{"compound": "trigonal Cd2Mg6S5Te3", "space_group": "P3m1, #156", "system": "+1% (0001) biaxial strain, out-of-plane dimension fixed", "method": "PBEsol", "mean electron mass [m_e]": 0.21}
{"compound": "trigonal Li2HfBr6", "space_group": "P-31m, #162", "method": "LDA", "remark": "doubtful", "mean electron mass [m_e]": 2.11}
{"compound": "triclinic Ba8Sn3GeP8", "space_group": "P1, #1", "system": "under biaxial strain of -2.4% in the (001) plane", "method": "r2SCAN", "mean electron mass [m_e]": 0.55}
{"compound": "MgZnO2", "space_group": "P3m1", "method": "r2SCAN", "mean electron mass [m_e]": 0.28}
{"compound": "CdBe4S2Se3", "space_group": "Imm2", "method": "PBEsol", "remark": "doubtful", "mean electron mass [m_e]": 0.48}
{"compound": "cinnabar (mercury sulfide)", "space_group": "P3221, #154", "expt.": "HgS (zinc blende, F-43m): electron mass = 0.05 m_e", "method": "r2SCAN+D3(BJ)", "mean electron mass [m_e]": 0.59}
{"compound": "trigonal InScAl2N4", "space_group": "P3m1, #156", "method": "PBEsol", "mean electron mass [m_e]": 0.28}
{"compound": "Cu2TiS3", "space_group": "Cc", "system": "on the lattice of Cu2SnS3", "method": "PBEsol", "remark": "doubtful", "mean electron mass [m_e]": 1.10}
{"compound": "alpha-tungsten hexachloride", "system": "sheared by +4.5% between the [1-100] and [11-20] axes", "method": "GLLB-SC", "remark": "doubtful", "mean electron mass [m_e]": 1.68}
{"compound": "tetragonal Cu6TaVTe8", "space_group": "P-4m2, #115", "system": "under biaxial strain of +2% in the (110) plane", "method": "PBEsol", "mean electron mass [m_e]": 1.11}
{"compound": "thiourea (CH4N2S)", "space_group": "Pnma, #62", "system": "external pressure of 2 GPa", "method": "r2SCAN+D3(BJ)", "mean electron mass [m_e]": 1.32}
{"compound": "monoclinic ZrMoWO8", "space_group": "Cm, #8", "system": "ε_[010] = -0.75%, uniaxial", "method": "HSE06", "mean electron mass [m_e]": 0.86}
{"compound": "Cd3S2Te", "space_group": "Cm", "system": "+3% biaxial strain in the (001) plane", "method": "HSE06", "mean electron mass [m_e]": 0.14}
{"compound": "rhombohedral CdSnO3 (cadmium metastannate)", "space_group": "R32, #155", "system": "using the ZnSnO3 cell parameters", "method": "PBEsol", "mean electron mass [m_e]": 0.21}
{"compound": "orthorhombic V2MoO8", "space_group": "Cmm2, #35", "system": "ε_[100] = +1.5%, uniaxial", "method": "PBEsol+U", "mean electron mass [m_e]": 0.87}
{"compound": "orthorhombic La2O3 (lanthanum oxide)", "space_group": "Pnma, #62", "system": "under biaxial strain of +1% in the (100) plane", "method": "TASK", "mean electron mass [m_e]": 0.84}